According to r²SCAN ΔSCF, an O atom (of a hydroxyl; neighbours Ga at 1.94 Å (which has 4 O), In at 2.13 Å (6 O); H at 0.984 Å; 0.98 Å from the defect) at interstitial H (charge -1; as a hydroxyl; nearest metals Ga at 2.5 Å, In at 2.6 Å, Ga at 2.8 Å, In at 2.9 Å and Ga at 2.9 Å) in indium gallium oxide (amorphous, 1 In per 2 Ga) (remark: a learned potential made the glass; metals trap two of the electrons, and in HSE06 such forms are almost never as stable as charge +1; includes a lasting rearrangement of the glass; without the cell's charged background, about 0.2 eV higher per unit of positive charge) has a XPS chemical shift ΔE_b of the O 1s level relative to its mean in the defect-free film of 0.53 eV. According to LAK ΔSCF on r²SCAN geometries, an O atom (neighbours Zn at 1.97 Å (which has 4 O), In at 2.15 Å (4 O), In at 2.22 Å (6 O), In at 2.34 Å (6 O); 2.69 Å from the defect) at an O vacancy (charge +2; the missing O was bonded to 3 In; nearest metals In at 2.0 Å, In at 2.5 Å, In at 3.4 Å, In at 3.5 Å and In at 3.7 Å) in indium zinc oxide (amorphous, 2 In per 1 Zn) (remark: not checked against measurements; a learned potential made the glass; without the cell's charged background, about 0.2 eV higher per unit of positive charge) has a XPS chemical shift ΔE_b of the O 1s level relative to its mean in the defect-free film of 0.36 eV. According to r²SCAN ΔSCF, an O atom (of a hydroxyl; neighbours Zn at 2.03 Å (which has 4 O), In at 2.28 Å (5 O), In at 2.28 Å (5 O); H at 0.986 Å; 0.99 Å from the defect) at an O vacancy holding two H (charge 0; as one H on metal and a hydroxyl; the missing O was bonded to 2 In and 1 Ga; nearest metals Ga at 1.9 Å, In at 2.3 Å, In at 2.5 Å, Zn at 3.2 Å and Zn at 3.8 Å) in amorphous 5:1:6 indium-gallium-zinc oxide (remark: a learned potential made the glass; it may ionize in a larger cell) has a XPS chemical shift ΔE_b of the O 1s level relative to its mean in the defect-free film of 1.20 eV. At the r²SCAN ΔSCF on HSE06 geometries level, an O atom (bonded to 4 Hf at 2.02 to 2.19 Å; 1.9 Å from the defect's centre; 1.6 Å into the amorphous HfO2 from the interface) at an O vacancy (charge +2; 0.5 Å into the amorphous HfO2 from the interface) in a stack of amorphous HfO2 on amorphous Al2O3 (remark: atoms' shifts narrowly missed their lab check; one small model of the interface; includes a wider rearrangement of the stack; atoms move off their sites) shows an O 1s core-level shift relative to the same atom in the defect-free structure of 0.74 eV. At the PBEsol ΔSCF on HSE06 geometries level, an O atom (bonded to 3 Al at 1.82 to 1.88 Å and 1 Zn at 2.23 Å; 4.6 Å from the defect's centre; 0.2 Å into the amorphous Al2O3 from the interface) at an O vacancy (charge +2; 2.2 Å into the amorphous InGaZn4O7 from the interface) in a stack of all-amorphous Al₂O₃-on-InGaZn₄O₇ stack (remark: atoms' shifts narrowly missed their lab check; one small model of the interface) shows an O 1s core-level shift with respect to the mean binding energy in the interior of a-Al₂O₃ without the defect of 1.72 eV, an initial-state component of the O 1s binding-energy shift, referenced to the average peak position inside the pristine a-Al₂O₃ of 1.93 eV and an O 1s CLS, screening part (ref. mean line inside defect-free a-Al₂O₃) of -0.21 eV. At the LAK ΔSCF on r²SCAN geometries level, an O atom (of a hydroxyl; neighbours Ga at 2.12 Å (which has 4 O), In at 2.15 Å (6 O), In at 2.24 Å (6 O); H at 0.978 Å; 0.98 Å from the defect) at an O vacancy holding two H (charge +2; as one H on metal and a hydroxyl; the missing O was bonded to 2 In and 2 Ga; nearest metals Ga at 2.0 Å, In at 2.3 Å, Ga at 2.3 Å, In at 3.0 Å and In at 3.3 Å) in indium gallium oxide (amorphous, 1 In per 1 Ga) (remark: a learned potential made the glass; without the cell's charged background, about 0.2 eV higher per unit of positive charge) shows a XPS chemical shift ΔE_b of the O 1s level relative to its mean in the defect-free film of 1.32 eV. According to r²SCAN ΔSCF on r²SCAN+rVV10 geometries, an O atom (bonded to H and C, and to Hf of the surface; donating an H bond to O) of intact adsorbed EtOH on clean amorphous HfO₂ surface (at a coverage of 0.84/nm²) (remark: not checked against measurements; one small patch, and a learned potential made the glass; at best metastable, as a reacted form is lower) has a ΔBE of O 1s vs. O bonded to H and C in gas-phase C2H5OH of -0.90 eV, an initial-state part of the O 1s shift (relative to O bonded to H and C in gaseous EtOH) of 1.39 eV and a final-state (screening) part of the O 1s shift (relative to O bonded to H and C in gaseous EtOH) of -2.29 eV. According to HSE06 ΔSCF on r²SCAN geometries, the O atom (of those within 4 Å) whose 1s level changes most at an O vacancy holding two H (charge 0) in amorphous 1:2:1 indium-gallium-zinc oxide (remark: not checked against measurements; a learned potential made the glass; some sites include a lasting rearrangement of the glass) has an O 1s core-level shift (CLS) averaged over 8 sites and referenced to the mean O binding energy in the defect-free film of -0.35 eV, a minimum ΔE_B(O 1s) over 8 sites, referenced to the mean for O in the defect-free film of -0.84 eV, a maximum ΔE_B(O 1s) over 8 sites, referenced to the mean for O in the defect-free film of 0.29 eV and a 1-standard-deviation spread of the O 1s XPS chemical shift over 8 sites of 0.42 eV.